monoclinic CsPu2F8 (space group C2/m) by r²SCAN => heat of formation -3.9 eV per atom
trigonal CrTeI (space group P3m1) by r2SCAN+rVV10 => heat of formation -0.5 eV per atom
monoclinic C13H12Cl2O5 (space group P21) by r2SCAN+rVV10 => heat of formation -0.4 eV per atom
tetragonal Ti4Rh5Ga (space group P4/mmm) by r²SCAN => heat of formation -0.8 eV per atom
trigonal RbIrSbO6 (space group P312) by r²SCAN => heat of formation -1.2 eV per atom
monoclinic Y4FeAg (space group C2/c) by r²SCAN => heat of formation 0.0 eV per atom
monoclinic NaNdP4O12 (space group P21/c) by r²SCAN => heat of formation -2.6 eV per atom
cubic Cu6MoO8 (space group Pm-3) by r2SCAN+U => heat of formation -1.0 eV per atom